Calculated properties

magnesium nickel carbide MgNi₃C [Pm3̄m] / DFT-r2SCAN / enthalpy of formation -0.1 eV atom⁻¹
Ag₆GeO₄(SO₄) [I4₁/amd] / DFT-r2SCAN / enthalpy of formation -0.9 eV atom⁻¹
nickel telluride Ni₃Te₄ [C2/m] / DFT-r2SCAN / enthalpy of formation -0.2 eV atom⁻¹
thorium bismuth antimonide ThBiSb [P4/nmm] / vdW-DF-cx / enthalpy of formation -0.7 eV atom⁻¹
hexagonal antiperovskite Ba₃BiN / rev-vdW-DF2 / enthalpy of formation -1.0 eV atom⁻¹
monoclinic Y2O3 [C2/m] / DFT-r2SCAN / enthalpy of formation -3.8 eV atom⁻¹; vs measured: Y2O3 (cubic, Ia-3): formation enthalpy -1905 kJ/mol (298 K)
zinc tin sulfide Zn₂SnS₄ [I4̄2m] / DFT-HSE06 / enthalpy of formation -0.7 eV atom⁻¹
terbium zirconium selenide Tb₂ZrSe₅ [Pnma] / DFT-r2SCAN / enthalpy of formation -1.9 eV atom⁻¹
LiGa₃P₂Se₂ [P4̄m2] / DFT-r2SCAN / enthalpy of formation -0.8 eV atom⁻¹
V-Fe-Al compound VFe₁₄Al [Cmmm] / DFT-r2SCAN / enthalpy of formation -0.1 eV atom⁻¹
lithium metaarsenate [R3c], spin polarization neglected / HSE06+D3 / enthalpy of formation -1.6 eV atom⁻¹
Pd-Ag-Sn compound Pd₅Ag₂Sn [I4/mmm] / DFT-r2SCAN / enthalpy of formation -0.3 eV atom⁻¹
half-Heusler TaRhSn / DFT-r2SCAN / enthalpy of formation -0.5 eV atom⁻¹
scandium niobium nickel germanide ScNbNi₂Ge₂ [R3m] / DFT-r2SCAN / enthalpy of formation -0.7 eV atom⁻¹
PrNi2Bi2 [P4/nmm] / r2SCAN+rVV10 / enthalpy of formation -0.4 eV atom⁻¹
ilmenite-type manganese metagermanate / r2SCAN+U / enthalpy of formation -2.0 eV atom⁻¹
Ta-W compound Ta₅W₁₁ [Pm] / DFT-r2SCAN / enthalpy of formation -0.1 eV atom⁻¹
potassium mercury telluride K₅Hg₂Te₅ [C2/m] / r2SCAN+rVV10 / enthalpy of formation -0.8 eV atom⁻¹
ZrAsS [Immm] / r2SCAN+rVV10 / enthalpy of formation -1.4 eV atom⁻¹
CdInAsS [R3m] / r2SCAN+rVV10 / enthalpy of formation -0.6 eV atom⁻¹
barium magnesium hydride Ba₂MgH₆ [P3̄m1] / DFT-r2SCAN / enthalpy of formation -0.6 eV atom⁻¹
TiW [Pm-3m] / DFT-r2SCAN / enthalpy of formation 0.1 eV atom⁻¹
MgCdZn2Te4 [I-4] / r2SCAN+rVV10 / enthalpy of formation -0.6 eV atom⁻¹
Bi6TaO12 [R-3] / r2SCAN+rVV10 / enthalpy of formation -1.6 eV atom⁻¹